Computed values

| crystal | symmetry | functional | result | lab value |
|---|---|---|---|---|
| La5Sb3As | P63/mcm | r2SCAN | E_form -1.4 eV per atom | - |
| Mn3Cu2O8 | C2/m | r2SCAN | mass density 5.36 g/cm^3; formation energy with respect to competing phases 16 meV/atom; cohesive energy (E_coh) 4.70 eV per atom | density 5.23 g/cm³ (monoclinic, single crystal, directly measured density, not X-ray) |
| Ta3CsS6 | P-62m | r²SCAN+rVV10 | V/N 26 Å³ per atom | - |
| Ca3NaS2Br3 | P3m1 | r²SCAN+rVV10 | layer exfoliation energy 22.9 meV/Å^2 | - |
| Ba3InTe4I | I4/mcm | r2SCAN | V/N 39 Å³ per atom | - |
| Pd3Se2S4 | C2/c | HSE06 | calculated VBM–CBM gap 1.8 eV | - |
| Fe3CuBa4O12 | Im-3m | r²SCAN+U | net magnetic moment μ 0.5 μB per atom | - |
| V3Si4O10F2 | C2/m | r²SCAN+rVV10 | net magnetic moment μ 0.0 μB per atom | - |